When an unsupported 6-cation-layer ZrO2 (001) slab cleaved from the monoclinic P21/c phase (2×1 cell with bare faces: 1 La substituted for Zr, 1 H_i, 54 Å² cell, dopants in the central layers) is calculated with one-shot HSE06 on r2SCAN+rVV10 orbitals and geometries (remark: not checked against measurements), the solution energy relative to hexagonal La2O3, H2O and monoclinic ZrO2 is 0.364 eV per La.